| Compound | Case | Method | Remark | Result |
|---|---|---|---|---|
| Cu at a Si site of the coincidence interface joining the (110) face of tetragonal MoSi2 to the (110) face of bcc Ta | substituting on the most compressed Si site, one solute atom per 1.06 nm², matched at 3:7 surface cells, rotated by 24.7°, Ta strained by 1.4% and -3.1% | DFT-r2SCAN | not checked against measurements; an idealized interface, with no sites tried inside the Ta | segregation energy from a substitutional site in bulk MoSi2 (negative if bound) 0.30 eV |
| Cu in place of Si at the coincidence heterointerface of tetragonal MoSi2(110) and Si-terminated zinc-blende (3C) SiC(111) | one solute atom per 0.71 nm², matched at 4:9 surface cells, rotated by 0.1°, SiC strained by -2% and -2.3% | RPBE | not checked against measurements; an idealized interface, with no sites tried inside the SiC | segregation energy from a substitutional site in bulk MoSi2 (negative if bound) (most stable site) -0.18 eV |
| Mn on the Mo site at the coincidence interface between tetragonal MoSi2(110) and Ti-terminated TiN(111) | one solute atom per 0.71 nm², matched at 4:9 surface cells, rotated by 0.1°, TiN strained by 0.9% and 0.6% | RPBE | not checked against measurements; an idealized interface, with no sites tried inside the TiN | segregation energy from a substitutional site in bulk MoSi2 (negative if bound) (most stable site) -0.61 eV |
| Si substituting for Mo at the coincidence interface of tetragonal MoSi2(110) with Ru(0001) | substituting on the most compressed Mo site, one antisite atom per 1.24 nm², matched at 7:19 surface cells, rotated by 4.2°, Ru strained by 1.6% and 1.3% | DFT-r2SCAN | not checked against measurements; an idealized interface, with no sites tried inside the Ru; a lower structure may exist; a lower, rearranged form isn't counted | segregation energy from a substitutional site in bulk MoSi2 (negative if bound) -2.99 eV |
| Cu substituting for Mo at the coincidence interface of tetragonal MoSi2(110) with β-Si3N4(0001) | substituting on the most compressed Mo site, one solute atom per 0.53 nm², matched at 3:1 surface cells, rotated by 29.9°, Si3N4 strained by 3.1% and 2.8% | DFT-r2SCAN | not checked against measurements; an idealized interface, with no sites tried inside the Si3N4 | segregation energy from a substitutional site in bulk MoSi2 (negative if bound) -3.29 eV |
| P on the Si site at the (114)[1-10] symmetric tilt grain boundary in C11b MoSi2 | substituting for Si 0.2 Å from the boundary plane, one solute atom per 0.81 nm² | DFT-r2SCAN | not checked against measurements | segregation energy from a substitutional site in bulk MoSi2 (negative if bound) -0.21 eV |
| tetragonal MoSi2(110)/graphene-bilayer coincidence interface with C replacing Si | one solute atom per 0.71 nm², matched at 4:13 surface cells, rotated by 13.9°, graphene strained by 2.1% and 1.8% | r2SCAN+rVV10 | not checked against measurements; an idealized interface, with no sites tried inside the graphene | segregation energy from a substitutional site in bulk MoSi2 (negative if bound) (most stable site) -1.54 eV |